| Formula | Symmetry | Method | Result |
|---|---|---|---|
| MnPd₈Ge₂ | Cm, No. 8 | r2SCAN meta-GGA | density of states at the Fermi energy 0.41 per eV per atom |
| PtAu₂In₆ | Immm, No. 71 | r2SCAN meta-GGA | density of states at the Fermi energy 0.31 per eV per atom |
| Rb₆AuH₂Cl₃ | C2/m, No. 12 | r2SCAN+rVV10 | energy offset between the first and second valence bands 0.00 eV |
| monoclinic SiP2O7 | P21/c | r2SCAN meta-GGA | K/μ 1.10; longitudinal wave velocity 7.92 km s⁻¹; S-wave velocity V_S 5.08 km s⁻¹; average acoustic velocity 5.58 km s⁻¹; θ_D 745 K; theoretical minimum κ_L 2.0 W/mK |
| Sr3As2 | Pnma | r2SCAN+rVV10 | conduction-band effective mass 0.28 m_0 |
| AuTa₂S₄ | Imm2, No. 44 | r2SCAN meta-GGA | formation energy from the elements -1.01 eV/atom |
| C12H16N2O4S2 | P21 | r2SCAN+rVV10 shifted to the HSE06 gap | RI at 589 nm (45° from the c axis) 1.68; b-axis refractive index at 589 nm 1.78; refractive index at 589 nm for light polarized at 22° to a 1.95 |
| Pt₃Bi₂S₂ | I2₁3, No. 199 | r2SCAN meta-GGA | S 3p PDOS per atom integrated over occupied states 4.5; occupied S 3p band center relative to the Fermi level -4.46 eV |